Computed values

Task: estimate the PBEsol result for the (100) surface plane of orthorhombic La3GaC [#62].
Answer: surface energy 0.83 J/m²

Task: estimate the r2SCAN result for monoclinic TlCrGeSeS3 [#11].
Answer: formation energy -0.60 eV per atom

Task: estimate the r2SCAN result for a dilute Pa impurity in cubic molybdenum (Mo) [#229].
Answer: heat of solution of Pa on Mo's site 0.95 eV, heat of solution of Pa on Mo's site at saturation 0.95 eV, change of volume by one atom of Pa on Mo's site 6.4 Å³ and binding energy of Pa on Mo's site with a vacancy 0.77 eV

Q: What does HSE06 give for orthorhombic HfSb2O5 [#60]?
A: The formation energy is -2.07 eV per atom.

Task: estimate the r2SCAN result for the (101) surface plane of tetragonal HfZr4Ge3 [#140].
Answer: work function 3.58 eV

Q: What does r2SCAN give for orthorhombic CaAl2ThO6 [#51]?
A: The calculated band gap is 4.91 eV.

Task: estimate the r2SCAN result for hexagonal LiV3N4 [#194].
Answer: formation energy -1.10 eV per atom

Task: estimate the r2SCAN result for the (130) surface of Ba2Sc2O5 [Cmmm].
Answer: surface energy 0.83 J/m²

Task: estimate the r2SCAN+rVV10 result for trigonal RbY21Ni14Si14Cl14 [#147] (remark: the magnetic order is undecided).
Answer: net magnetic moment 0.03 μB per atom

Q: What does r2SCAN give for tetragonal PbSn3O8 [#113]?
A: The net magnetic moment is 0.00 μB per atom.

Task: estimate the r2SCAN+rVV10 result for orthorhombic LiLaGeS3 [#62].
Answer: net magnetic moment 0.00 μB per atom

Task: estimate the r2SCAN+rVV10 result for Mg4TeSe3 [P4/nmm].
Answer: bulk modulus 60 GPa

Task: estimate the a hydrogen-like model (on r2SCAN+rVV10's band mass) result for Si on Al's site in AlAsO4 [Cmmm] (remark: a hydrogen-like estimate).
Answer: dopant donor level below the conduction-band bottom, by HSE06 0.04 eV and defect's deepest level by HSE06, from the nearer band edge 0.04 eV

Task: estimate the r2SCAN+rVV10 result for cubic Cu2Ge2Se3 [#199].
Answer: net magnetic moment 0.00 μB per atom

Task: estimate the r2SCAN result for tetragonal CsGaSb4Si2S12 [#112].
Answer: net magnetic moment 0.00 μB per atom

Q: What does r2SCAN give for Ti7Rh10Ga3 [Cm]?
A: The bulk modulus is 208 GPa.

Task: estimate the r2SCAN result for the (010) surface plane of monoclinic Nd2AlN3 [#15] (remark: 4f levels left out).
Answer: ionization potential 2.40 eV

Q: What does r2SCAN give for the (10-10) surface of Cu3Nb7O19 [P63/m] (remark: may be polar)?
A: The surface energy is 0.92 J/m².

Task: estimate the r2SCAN result for tetragonal VFe3B4 [#115].
Answer: largest atomic moment 2.18 μB, magnetisation 1.09 T, size of the spin polarisation at Fermi level 36 % and lead of parallel spins over the best other order 6 meV per magnetic atom

Task: estimate the HSE06 result for triclinic K5LiIn2NHS5 [#1].
Answer: calculated band gap 3.32 eV

Q: What does r2SCAN give for orthorhombic PtGeO4 [#65]?
A: The net magnetic moment is 0.00 μB per atom.

Q: What does r2SCAN+rVV10 give for orthorhombic CrTa5Te4 [#65]?
A: The bulk modulus is 68 GPa.

Q: What does r2SCAN+rVV10 give for the (001) surface plane of orthorhombic Na2NiRh3Si4 [#25] (without spin polarization)?
A: The surface energy is 0.43 J/m².

Task: estimate the the study of a defect in HSE06 (with r2SCAN+rVV10's lattice and size correction) result for a H interstitial defect (H_i) in monoclinic TiSn3O8 [#3].
Answer: interstitial hydrogen's donor level below the conduction-band bottom, by HSE06 0.71 eV, defect's deepest level by HSE06, from the nearer band edge 0.71 eV and formation energy of interstitial H⁺ at the valence-band top, from H2 gas, by HSE06 -2.49 eV

Task: estimate the r2SCAN result for rhombohedral BaHfAs2 [#166].
Answer: shear modulus 44 GPa and Young's modulus 108 GPa

Q: What does r2SCAN+rVV10 give for the (001) surface plane of orthorhombic copper tantalum telluride (Cu3TaTe4) [#42] (remark: may be polar)?
A: The surface energy is 0.41 J/m².

Q: What does r2SCAN give for hexagonal Co3Ni [#194]?
A: The largest atomic moment is 1.94 μB, the magnetisation is 1.67 T, the size of the spin polarisation at Fermi level is 48 % and the lead of parallel spins over the best other order is 122 meV per magnetic atom.

Task: estimate the r2SCAN+rVV10 result for rhombohedral As2Te2S [#166].
Answer: formation energy -0.04 eV per atom

Task: estimate the r2SCAN+rVV10 result for K2Na2Bi2Si2O7(CO3)2 [C2].
Answer: density-of-states mass of the electrons 0.93 mₑ, density-of-states mass of the holes 3.09 mₑ, electrons' least distance to the next band, among the states near their edge 0.22 eV, electron mass in the lightest direction 0.82 mₑ, electron mass in the heaviest direction 1.14 mₑ and distance from the electrons' edge to the other spin's 0.00 eV

Task: estimate the HSE06 result for hexagonal CaMg3O4 [#194].
Answer: calculated band gap 5.84 eV

Task: estimate the r2SCAN result for SrIr2BeB [Fdd2].
Answer: net magnetic moment 0.00 μB per atom

Q: What does HSE06 give for orthorhombic Cu2NiSn [#31]?
A: The density is 9.28 g/cm³ and the energy above competing phases is 43 meV/atom.